Simulation summary

reaction cyclo[CH2CH2CH2CHCH2CH2CHCH]* → cod* + H* on Si-terminated PtSi(011) (axes b < a < c), cod: 1,5-cyclooctadiene
functional: harmonic transition-state theory on RPBE//rev-vdW-DF2
log10 of the forward rate constant in s⁻¹ (200 °C): -4.8
log10 of the forward rate constant in s⁻¹ (300 °C): -1.6
log10 of the forward rate constant in s⁻¹ (400 °C): 0.6
log10 of the backward rate constant in s⁻¹ (300 °C, per site at unit coverages): -7.2

reaction Ru(EtCp)(dmpd)* → Ru(EtCp)* + dmpd* on Ru(0001) precovered with 0.6 (EtCp) per nm², 1.59 nm² cell, dmpd: 2,4-dimethylpentadienyl
functional: harmonic transition-state theory on rev-vdW-DF2
remark: this method missed its lab check on clean surfaces' barriers; only an estimate, as no saddle converged; may be too fast, as any rise to the separated fragments isn't counted
log10 of the forward rate constant in s⁻¹ (200 °C): 6.2
log10 of the forward rate constant in s⁻¹ (300 °C): 7.8
log10 of the forward rate constant in s⁻¹ (400 °C): 8.8